DFT results

crystal  case  theory  remark  result
dissociation of adsorbed NH2N into adsorbed NH2 and N on Mo(111)  -  r2SCAN+rVV10//rev-vdW-DF2  not checked against measurements  reaction energy relative to isolated adsorbed species, without coadsorbate interactions -2.18 eV
bare Ru(0001)  reaction C6H13S* + H2O → HexSH + OH* at a full inhibitor layer of hexanethiol (bound by HexSH → C6H13S* + ½ H2; 5.7 per nm²), 1.57 nm² cell  RPBE//r2SCAN+rVV10  r2SCAN+rVV10 missed its lab check on layers' densities and losses  reaction energy from the separated reactants to the adsorbed products 1.72 eV; E(separated products) − E(separated reactants) 0.60 eV; energy of the separated products relative to the separated reactants, with surface annealing 0.91 eV; desorption energy E_des of the gas-phase product -1.12 eV